Simulation summary

1. Zr₂CO (space group I4₁/amd): r2SCAN r2SCAN logarithmically averaged phonon energy ħω_log 28.8 meV, intrinsic London penetration depth calculated with r²SCAN 41 nm, intrinsic coherence length ξ0 from r²SCAN 95 nm, relative spread of the superconducting gap Δk across the Fermi surface in r2SCAN 57 %, λ⟨ω²⟩ (r2SCAN) 863 meV²
2. Ga₅PtEr (space group P4/mmm): r2SCAN r2SCAN logarithmically averaged phonon energy ħω_log 11.2 meV, intrinsic London penetration depth calculated with r²SCAN 40 nm, intrinsic coherence length ξ0 from r²SCAN 435 nm, relative spread of the superconducting gap Δk across the Fermi surface in r2SCAN 29 %, λ⟨ω²⟩ (r2SCAN) 110 meV², pair-breaking current density in the absence of defects 14 MA/cm²
3. Zr2Nb4In (space group I4/mmm): r2SCAN r2SCAN logarithmically averaged phonon energy ħω_log 12.3 meV, intrinsic London penetration depth calculated with r²SCAN 61 nm, clean-limit coherence length 17 nm, relative spread of the superconducting gap Δk across the Fermi surface in r2SCAN 41 %, λ⟨ω²⟩ (r2SCAN) 286 meV²
4. Pd₂₀Pm₃P₆ (space group Fm-3m): r2SCAN r2SCAN logarithmically averaged phonon energy ħω_log 11.2 meV, intrinsic London penetration depth calculated with r²SCAN 82 nm, intrinsic coherence length ξ0 from r²SCAN 237 nm, relative spread of the superconducting gap Δk across the Fermi surface in r2SCAN 18 %, λ⟨ω²⟩ (r2SCAN) 171 meV²
5. Ti8N7 (space group Fm-3m): r2SCAN r2SCAN logarithmically averaged phonon energy ħω_log 34.8 meV, intrinsic London penetration depth calculated with r²SCAN 64 nm, intrinsic coherence length ξ0 from r²SCAN 12 nm, relative spread of the superconducting gap Δk across the Fermi surface in r2SCAN 42 %, λ⟨ω²⟩ (r2SCAN) 1619 meV²
6. Na₄B₅C₅ (space group Cm): r2SCAN r2SCAN logarithmically averaged phonon energy ħω_log 51.5 meV, intrinsic London penetration depth calculated with r²SCAN 78 nm, intrinsic coherence length ξ0 from r²SCAN 6 nm, relative spread of the superconducting gap Δk across the Fermi surface in r2SCAN 177 %, λ⟨ω²⟩ (r2SCAN) 5273 meV²
7. TaNb4Cd5 (space group Amm2): r2SCAN r2SCAN logarithmically averaged phonon energy ħω_log 11.9 meV, intrinsic London penetration depth calculated with r²SCAN 59 nm, intrinsic coherence length ξ0 from r²SCAN 68 nm, relative spread of the superconducting gap Δk across the Fermi surface in r2SCAN 81 %, λ⟨ω²⟩ (r2SCAN) 188 meV², pair-breaking current density in the absence of defects 43 MA/cm²
8. NdB₂C (space group R-3m): r2SCAN r2SCAN logarithmically averaged phonon energy ħω_log 38.5 meV, intrinsic London penetration depth calculated with r²SCAN 64 nm, intrinsic coherence length ξ0 from r²SCAN 72 nm, relative spread of the superconducting gap Δk across the Fermi surface in r2SCAN 22 %, λ⟨ω²⟩ (r2SCAN) 2099 meV²
9. Ti2TaWC4 (space group P2/m): r2SCAN r2SCAN logarithmically averaged phonon energy ħω_log 22.5 meV, intrinsic London penetration depth calculated with r²SCAN 50 nm, intrinsic coherence length ξ0 from r²SCAN 39 nm, relative spread of the superconducting gap Δk across the Fermi surface in r2SCAN 52 %, λ⟨ω²⟩ (r2SCAN) 1396 meV², pair-breaking current density in the absence of defects 105 MA/cm²
10. ZrAs (space group Fm-3m): r2SCAN r2SCAN logarithmically averaged phonon energy ħω_log 12.5 meV, intrinsic London penetration depth calculated with r²SCAN 45 nm, intrinsic coherence length ξ0 from r²SCAN 72 nm, relative spread of the superconducting gap Δk across the Fermi surface in r2SCAN 68 %, λ⟨ω²⟩ (r2SCAN) 196 meV², pair-breaking current density in the absence of defects 70 MA/cm²
11. NiGaSi (space group F-43m): r2SCAN r2SCAN logarithmically averaged phonon energy ħω_log 20.2 meV, intrinsic London penetration depth calculated with r²SCAN 31 nm, intrinsic coherence length ξ0 from r²SCAN 1672 nm, λ⟨ω²⟩ (r2SCAN) 288 meV², pair-breaking current density in the absence of defects 6 MA/cm²
12. Nb₂TiC₃ (space group P-3m1): r2SCAN r2SCAN logarithmically averaged phonon energy ħω_log 31.8 meV, intrinsic London penetration depth calculated with r²SCAN 42 nm, intrinsic coherence length ξ0 from r²SCAN 59 nm, relative spread of the superconducting gap Δk across the Fermi surface in r2SCAN 31 %, λ⟨ω²⟩ (r2SCAN) 1362 meV², thermodynamic critical field Hc at 0 K 102 mT
13. TiSc₃B₈ (space group P6/mmm): r2SCAN r2SCAN logarithmically averaged phonon energy ħω_log 54.1 meV, λ⟨ω²⟩ (r2SCAN) 1002 meV²
14. Ti₄AlBe₃N₇ (space group P3m1): r2SCAN r2SCAN logarithmically averaged phonon energy ħω_log 33.2 meV, intrinsic London penetration depth calculated with r²SCAN 63 nm, intrinsic coherence length ξ0 from r²SCAN 58 nm, relative spread of the superconducting gap Δk across the Fermi surface in r2SCAN 33 %, λ⟨ω²⟩ (r2SCAN) 1068 meV²
15. NbZr₄N₅ (space group I4/m): r2SCAN r2SCAN logarithmically averaged phonon energy ħω_log 13.3 meV, intrinsic London penetration depth calculated with r²SCAN 46 nm, intrinsic coherence length ξ0 from r²SCAN 33 nm, relative spread of the superconducting gap Δk across the Fermi surface in r2SCAN 82 %, λ⟨ω²⟩ (r2SCAN) 880 meV²
16. TaTi₃HfN₅ (space group Cm): r2SCAN r2SCAN logarithmically averaged phonon energy ħω_log 21.5 meV, clean-limit London penetration depth 45 nm, intrinsic coherence length ξ0 from r²SCAN 31 nm, relative spread of the superconducting gap Δk across the Fermi surface in r2SCAN 92 %, λ⟨ω²⟩ (r2SCAN) 965 meV²
17. AgPt₂Sr₂ (space group Immm): r2SCAN r2SCAN logarithmically averaged phonon energy ħω_log 8.2 meV, twice the first moment of the Eliashberg function α²F(ω) 22 meV²